Formula; Symmetry; Method; Result
Sc5NiPb3; P63/mcm; DFT-r2SCAN; bulk modulus K 73 GPa
Ge2TeSe; R-3m; DFT-r2SCAN; "crystal density 5.99 g/cm³; energy above the convex hull of competing phases 97 meV per atom; atomisation energy per atom 3.19 eV/atom"